Calculated properties

* MoC (space group P-6m2), vacancy-assisted Sn migration, substituting for C, as a complex with a vacant C site: PBEsol on r²SCAN geometries (remark: not checked against measurements) vacancy–solute binding energy, positive for attraction 0.36 eV
* α-Al2O3 (space group R-3c), C_O–Ga_Al center, charge +1, spin 1/2, about C1 symmetry, nucleus: O with 4 Al at 1.83 to 1.99 Å, 2.74 Å from the atom with the most spin: r²SCAN on HSE06 geometries (remark: this charge is never the stable one; in a test radical the isotropic part was over 25% off the all-electron value) Fermi contact hyperfine coupling a_iso of ¹⁷O -10.2 MHz, ¹⁷O anisotropic HFCC A_aniso (A∥ = A_iso + 2A_aniso) -4.38 MHz
* dimerized Si(100) slab (2×1 reconstruction, one terminal H per dimer atom), band of the N-C stretch of CH2 bonded to C and N (mixed with the C-C stretch of CH3 bonded to C; the lower in wavenumber of 2 such; one mode per cell) at the reacting site after the step Si-H* + Hf(NEt2)4 → Si-Hf(NEt2)3* + HNEt2, in-plane cell area of 1.2 nm²: PBEsol (remark: the product may have lower forms) average bond length for the stretching mode 1.456 Å
* amorphous In2O3, In atom (bonded to 6 O; 3.41 Å from the defect) at an O vacancy (charge +2; the missing O was bonded to 3 In; nearest metals In at 2.1 Å, In at 2.2 Å, In at 2.5 Å, In at 3.4 Å and In at 3.8 Å): HSE06 on r²SCAN geometries (remark: such values missed their lab check, which had only other elements; a learned potential made the glass) ¹¹⁵In nuclear quadrupole coupling constant (C_Q) 215 MHz
* monoclinic Ga2O3, K_Ga, 6-fold O-coordinated Ga site, mean distance 2.00 Å, total magnetic moment 0 μB for q = 0 and 1 μB for q = -1: DD-r²SCAN (remark: one charge is never the lowest (negative U)) E(0/−1) - E_VBM 2.06 eV, E_CBM - E(0/−1) 3.48 eV
* amorphous SiO2 with 2.1 OSiMe3 and 2.1 OH per nm², C atom (in C6H10; bonded to 2 C, and to Si of the surface) of reacted 3-hexyne (turned into C7H13 (with CH3 from the slab, on Si)), coverage 0.69 per nm²: HSE06 ΔSCF on r²SCAN+rVV10 geometries (remark: its lab check passed, but had no case like this; one small patch, and a learned potential made the glass; the surface is metastable, as it has a lower form; other products may be lower) BE(C 1s) relative to E_vac of the surface prior to adsorption (single-line experimental calibration) 288.36 eV
* an extra Ru atom in amorphous Sc2O3, charge +2, mean over cells: r²SCAN+rVV10 on r²SCAN geometries (remark: not checked against measurements; a learned potential made the glass; an electronic state is unsure; a lower path may be missing; the glass settles at the lowest site, which raises the barrier) diffusion barrier for 10 Å of travel starting at the global-minimum site 3.01 eV
* a shorted capacitor of tetragonal (P4mm) PbZr0.5Ti0.5O3 (001) between O-ended IrO2(101) electrodes, 11 cation planes thick, ending in (Zr,Ti)O2, ordered alloy, rutile IrO2 strained to fit the film, abrupt single-domain model, at the interface that the polarization points toward: r²SCAN+rVV10 (remark: not checked against measurements; the electrode is strained by up to 5.9%; an electrode reconstructed; the film reconstructed here) interlayer spacing between the last cation layer of the film and the first electrode layer 1.62 Å, corrugation of the electrode plane nearest the film 0.36 Å, Bader charge per unit area of the electrode half nearer the interface -2.31 e/nm², average Bader charge of the film's outermost O atoms -1.21 e, maximum protrusion of film oxygen beyond the film's outermost cations 0.53 Å
* V_O near the a-Hf0.5Zr0.5O2/a-SiO2 interface, 5.6 Å into the amorphous Hf0.5Zr0.5O2 from interface 1, total charge +1, reaction: H in the O vacancy → the vacancy + H on a nearby anion: r²SCAN + harmonic transition-state theory (remark: one path at one site in one model; an end point may not be fully relaxed; may include a change elsewhere in the stack; a lower spin state wasn't relaxed; only H's modes are counted; no tunnelling; not checked against measurements) forward kinetic isotope effect, k_H/k_D, at 125 °C 1.8, forward kinetic isotope effect, k_H/k_D, at 400 °C 1.5, H/D KIE for the reverse step at 125 °C 3.7, H/D KIE for the reverse step at 400 °C 2.2
* gas-phase proton-transfer reaction SiH(CH3)3 + CH3SH → SiH(CH3)2(SCH3) + CH4: ωB97X-D3(BJ) length of the reacting Si–C bond in the first reactant 1.87 Å, Mayer bond order of the first reactant's reacting silicon–carbon bond 1.11, Hirshfeld charge of Si in the first reactant 0.36 e, H–S interatomic distance for the bond undergoing reaction in the second reactant 1.34 Å, Mayer bond order of the reacting H-S bond in the second reactant 0.98
* Al-on-Si substitutional center near the interface of SiO2 with the polar basal planes of 4H-SiC, 4H-SiC(000-1)/SiO2, C face, interface 2, 1.4 Å inside the SiC, site coordination 4 C: r2SCAN (remark: one site in one model; includes a wider rearrangement of the stack; the same calculation in HSE06 missed its lab check) effective U for charge state 0 1.91 eV
* AlH2(acac)* → AlH2* + acac* on RuAl(110) (Al/Ru termination), acac: acetylacetonate: rev-vdW-DF2 (remark: this method puts whole depositions too far uphill) reaction energy for separately adsorbed reactants and products 1.08 eV
* NbN (space group P-6m2), interstitial Rh: r2SCAN (remark: not checked against measurements) dissolution energy of Rh, referenced to bulk Rh 10.00 eV
* gaseous Ga(OAc), name: (acetato)gallium: G0W0@ωB97X-D3(BJ)//ωB97X-D3(BJ) ionisation energy of occupied level 1, counted from the highest, degenerate levels grouped 9.2 eV
* amorphous indium gallium zinc oxide with an atomic ratio of In:Ga:Zn = 2:1:3, O atom (bonded to 1 Ga and 3 Zn; 3.51 Å from the defect) at interstitial H (charge -1; as H on metal; nearest metals Zn at 1.5 Å, Zn at 1.8 Å, Zn at 1.9 Å, Zn at 2.9 Å and Zn at 3.4 Å): LAK on r²SCAN geometries (remark: such values missed their lab check; a learned potential made the glass; usually not the lowest form at this charge; includes a lasting rearrangement of the glass) electric quadrupole coupling constant C_Q of the O-17 nucleus -2.52 MHz
* hydroxylated monoclinic HfO2 (-111) facet with 2.3 terminal OH and 2.3 μ-OH groups per nm², C atom (bonded to 2 H, and to O and Hf of the surface) of intact adsorbed CH2, coverage = 0.76/nm2: r²SCAN ΔSCF on r²SCAN+rVV10 geometries (remark: its lab check passed, but had no case like this; at best metastable, as a reacted form is lower; a bond of the surface opens) BE(C 1s) relative to E_vac of the surface prior to adsorption (single-line experimental calibration) 289.27 eV
* otherwise clean pseudomorphic Si0.5Ge0.5(001)-2×1 on Si (−2.0% in-plane strain), reaction SiH2CH3* → SiH2* + CH3* (decomposition of an adsorbed fragment; the group's CH3 moves to a surface Si atom that is two bonds from its site, and its Si atom bonds to a surface Ge atom that is two bonds from its site) at the two atoms of one dimer (Si-SiH2CH3 and Si-H), A = 2.36 nm² per surface cell: r²SCAN+rVV10 (remark: a state with two lone dangling bonds may have a lower, spin-polarized form; one random arrangement of the alloy; the reference surface relaxed to a lower form) ZPE correction to the reaction energy -0.01 eV
* cubic Sc2O3 (space group Ia-3), Ag on Sc's site, on the 8a site with 6 O neighbours at a mean 2.12 Å: r2SCAN r_min(Ag–O), charge state q = +2 2.02 Å, silver displacement from the lattice site in the +2 charge state 0.02 Å
* hydroxylated monoclinic ZrO2(-111), with 4.5 bridging OH per nm², gain peak (mostly the O-H stretch of weakly hydrogen-bonded OH bonded to Zr) in the infrared difference spectrum (after less before, reacting groups only, field normal to the surface, 20 cm-1 line width) of the step O-HfCl3* + H2O → O-HfCl2(OH)* + HCl (earlier: HfCl4 binds at O-H and loses Cl as HCl), 1.3 nm² cell: r²SCAN+rVV10 (remark: not checked against measurements; the product may have lower forms) increase in I_IR per cell, reported as one line of the same peak amplitude 17 km/mol
* reaction Rh(C2H4)2(Cp)* → Rh(C2H4)(Cp)* + C2H4* on Rh(111) precovered with 12.7 H per nm², in-plane cell area 1.57 nm²: harmonic transition-state theory on r²SCAN+rVV10//rev-vdW-DF2 (remark: the same calculation in rev-vdW-DF2 missed its lab check on clean surfaces' barriers; any barrier to entering the layer is left out; only an estimate, as no saddle converged; the slab's lower magnetic state isn't used; may be too fast, as any rise to the separated fragments isn't counted) log10 of the reactive sticking coefficient at 300 °C, neglecting site blocking by the layer -1.7
* amorphous gallium-zinc oxide (5:1 Ga:Zn), O atom (neighbours Ga at 1.85 Å (which has 4 O), Ga at 1.87 Å (4 O), Zn at 2.00 Å (4 O)), non-defective cell, melt-quench realization 7, spectrum broadened by 1 eV, photon energies calibrated using the experimental ZnO peak: LAK with a full core hole on r²SCAN geometries (remark: such values missed their lab check; a learned potential made the glass) oxygen K-edge XAS onset (0.25 Mb cross-section threshold) 532.75 eV, absorption-weighted mean photon energy ⟨E⟩ at the O K edge from 528 to 548 eV 538.40 eV, O K-edge XAS peak position (1st of 2 peaks) 535.8 eV, O K-edge XAS peak position (peak 2 of 2) 539.0 eV
* amorphous-phase Ru30Ta45N25, structure obtained by quenching the liquid: r²SCAN on PBEsol geometries (remark: a learned potential made the glass) rough Ru-derived fraction of the atom-projected DOS at the Fermi level 47 %, rough Ta-derived fraction of the atom-projected DOS at the Fermi level 49 %, rough N-derived fraction of the atom-projected DOS at the Fermi level 4 %
* single oxygen vacancy near the interface between (100)-oriented orthorhombic HfO2 and the amorphous Al2O3 beneath it, interface 2, 0.1 Å deep in orthorhombic HfO2, 1 bonds to Al and 2 to Hf: HISS (remark: one site in one model; the same calculation in HSE06 missed its lab check) effective U for charge state +1 -0.66 eV, effective U for charge state 0 1.63 eV
* ordered Hf0.5Zr0.5O2 (space group Pc), Ga_Hf–V_O center, O position, neighbour shell 2 Hf + 1 Zr averaging 2.11 Å, spin moment 1 μB at q = +2, 0 μB at q = +1: HSE06 (remark: the host also self-traps holes; such barriers missed their lab check, and real ones can be far lower) height of the crossing point above the initial-state minimum in the configuration coordinate diagram, hole capture at q = +1 0.12 eV
* inverse spinel Zn2SnO4 (space group P4122), B_O, site 8d, coordination Zn ×2, Sn ×2, d_avg = 2.11 Å: r2SCAN (remark: this charge state isn't settled) r_min(B–O), charge state q = +1 1.38 Å, boron displacement from the lattice site in the +1 charge state 2.22 Å
* Ti5Si3 (space group P63/mcm), Ar_i, at 1 bar Ar, assuming no compound formation: RPBE on rescaled r²SCAN geometries (remark: not checked against measurements) base-10 logarithm of the solid solubility of argon at 100 °C in atoms per matrix atom -80.6, base-10 logarithm of the solid solubility of argon at 400 °C in atoms per matrix atom -48.0, base-10 logarithm of the solid solubility of argon at 800 °C in atoms per matrix atom -32.9
* amorphous indium gallium zinc oxide with an atomic ratio of In:Ga:Zn = 1:4:1, O atom (neighbours Ga at 1.79 Å (which has 4 O), Ga at 1.88 Å (5 O), Ga at 2.21 Å (5 O); 3.57 Å from the defect) at an O vacancy (charge +2; the missing O was bonded to 1 In, 2 Ga and 1 Zn; nearest metals In at 2.4 Å, Ga at 2.5 Å, Zn at 2.7 Å, Ga at 2.8 Å and Zn at 3.2 Å): r²SCAN with a full core hole (remark: such values missed their lab check; a learned potential made the glass; includes a lasting rearrangement of the glass) O K-edge XAS onset shift vs. the same atom in the defect-free structure -0.27 eV, defect-induced shift of the same atom's O K-edge absorption centroid -0.13 eV
* ZrO2:(Ge,Ti) in the polar Pca2₁ phase, on 3.12% and 3.12% of cation sites respectively, zero pressure, single Zr30GeTiO64 SQS realization, lowest switching path found with all atoms free to move independently, 32 f.u.: HSE06 on r²SCAN+rVV10 geometries (remark: not checked against measurements) polarization reversal barrier 9.5 meV per formula unit
* Be and Ge co-doped wurtzite AlN (12.5% and 12.5% of cation sites, respectively), zero stress, one Al36Be6Ge6N48 SQS supercell, coherent switching path through the planar layered-hexagonal structure: r2SCAN (remark: not checked against measurements) polarization reversal barrier 299.9 meV per formula unit, reaction energy of polarization switching, E_final − E_initial, without dopant rearrangement -0.9 meV per formula unit, ½ΔP on switching, c-axis component 138.4 μC/cm2
* HCl attack on a Ge(OGeH3)2(OH)-OGeH3 cluster representing GeO2 with Ge–O bond rupture in aqueous medium, associative reaction path, 1 M etchant as a preformed complex, 3 added explicit waters: LC-ωPBE-D3(BJ)/SMD//B3LYP-D4 (remark: this method missed its lab check) maximum Gibbs energy rise from the reactants or any minimum to a later transition state at 25 °C 28.7 kJ mol⁻¹, lg(k/s⁻¹) per bond from Eyring theory at 25 °C and c(preassociated etchant) = 1 mol/L 7.8
* InGaZnO4 in the amorphous state, O atom (bonded to 3 In and 1 Zn; 3.41 Å from the defect) at an O vacancy with one H 2.1 Å away (charge -1; as H on metal; the missing O was bonded to 1 Ga and 2 Zn; the metals nearest to the vacant site are Zn at 1.4 Å, Ga at 1.6 Å, Zn at 2.8 Å, Zn at 3.4 Å and Zn at 3.6 Å): HSE06 on r²SCAN geometries (remark: such values missed their lab check; a learned potential made the glass; metals trap two of the electrons, and in HSE06 such forms are almost never as stable as charge +1) electric quadrupole coupling constant C_Q of the O-17 nucleus 2.51 MHz
* grain-boundary diffusion of Zr along the (10-11)[1-210] symmetric tilt boundary of hcp Ru: PBEsol (remark: the same calculation in r2SCAN missed its lab check) Zr_Ru–V_Ru pair migration barrier along [1-210] 2.19 eV, Zr_Ru–V_Ru pair migration barrier along [10-1-2] 3.11 eV